Computed values

B31 nickel monosilicide, Al atom occupying a Si lattice site (AlSi), 1 in 16 by r²SCAN → density of states within about 0.4 eV of the Fermi energy 0.252 states/eV per atom
Nb2CN [#166], (10-10)-oriented surface, 3.6 Å film by LDA → work function Φ 3.77 eV